First-principles data

crystal; symmetry; case; method; remark; low-frequency dielectric constant
AlIrTiSr; F-43m, No. 216; -; GGA-PBEsol; doubtful; 62.6
Mg2CdZnO4; P3m1; -; r2SCAN+D4; doubtful; 7.6
InF3; R-3c; -; GGA-PBEsol; -; 6.2
SrCsH3; Pm-3m, No. 221; -1% uniaxial strain along [001]; GGA-PBEsol; -; 18.6